Sn₃Ge₂Si₇ [Cm], arsenic replacing germanium (next to 4 Si), sublattice concentration 1/6; vdW-DF3-opt1; electronic density of states near the Fermi level (within about 0.4 eV): 0.207 states/eV per atom
Ru₂Ba₃NaO₉ [P3̄m1]; r2SCAN+SOC; electronic density of states near the Fermi level (within about 0.4 eV): 0.618 states/eV per atom
Mg7In2Ga2 [C2/m], Tl substituting for In, 1 in 6; PBEsol; electronic density of states near the Fermi level (within about 0.4 eV): 0.364 states/eV per atom
UGeTe [I4/mmm], niobium replacing uranium, 10% Nb doping; PBEsol; electronic density of states near the Fermi level (within about 0.4 eV): 1.891 states/eV per atom; DOS spin polarization near EF: 71.83 %; total spin moment ms of the cell: 16.79 μB; largest atomic spin magnetic moment: 1.709 μB
GaBaP₂O₈ [C2/m], sulfur replacing phosphorus, sublattice concentration 1/8; PBEsol (remark: doubtful: the cell isn't fully relaxed); electronic density of states near the Fermi level (within about 0.4 eV): 0.587 states/eV per atom
Ru₂MnAs [Fm3̄m], neutral ruthenium antisite on the manganese site, 32-atom simulation cell; PBEsol; electronic density of states near the Fermi level (within about 0.4 eV): 0.670 states/eV per atom; DOS spin polarization near EF: 62.76 %; total spin moment ms of the cell: 28.59 μB; largest atomic spin magnetic moment: 3.349 μB
TiZr₂HfN₄ [I4̄m2], neutral hafnium antisite on the titanium site, 32-atom simulation cell; PBEsol; electronic density of states near the Fermi level (within about 0.4 eV): 0.360 states/eV per atom
Mg3Pt3In2 [P63/mcm], neutral Ne interstitial, 32-atom cell; r2SCAN-L; electronic density of states near the Fermi level (within about 0.4 eV): 0.337 states/eV per atom
CaIn6Sn [P4/mmm], neutral In vacancy (site 1 of 2), 32-atom cell; r2SCAN+SOC; electronic density of states near the Fermi level (within about 0.4 eV): 0.428 states/eV per atom
Al₈Fe₅ [I4̄3m], nickel replacing iron (12-fold site), sublattice concentration 1/10; SOGGA11; electronic density of states near the Fermi level (within about 0.4 eV): 0.589 states/eV per atom; DOS spin polarization near EF: -47.42 %; total spin moment ms of the cell: 12.59 μB; largest atomic spin magnetic moment: 1.765 μB
chromium gallium carbide MAX phase [P6₃/mmc], antimony replacing gallium, sublattice concentration 1/8; r2SCAN; electronic density of states near the Fermi level (within about 0.4 eV): 0.673 states/eV per atom; DOS spin polarization near EF: 51.06 %; total spin moment ms of the cell: 33.65 μB; largest atomic spin magnetic moment: 2.420 μB
uranium diantimonide [P4/nmm], neutral uranium interstitial, 24-atom simulation cell; r2SCAN; electronic density of states near the Fermi level (within about 0.4 eV): 0.956 states/eV per atom; DOS spin polarization near EF: 22.82 %; total spin moment ms of the cell: 1.517 μB; largest atomic spin magnetic moment: 2.174 μB
PtTe2 [P-3m1]; LDA; electronic density of states near the Fermi level (within about 0.4 eV): 0.417 states/eV per atom
TiWSiC₃ [P3m1], germanium replacing carbon (next to 1 Ti and 3 W), sublattice concentration 1/12; MS-PBEl; electronic density of states near the Fermi level (within about 0.4 eV): 0.318 states/eV per atom
Ni₄WMoSi₆ [Pm]; LAK; electronic density of states near the Fermi level (within about 0.4 eV): 0.234 states/eV per atom
Sr2RhPtN [P4/mmm], O substituting for N, 25% O; LDA; electronic density of states near the Fermi level (within about 0.4 eV): 0.377 states/eV per atom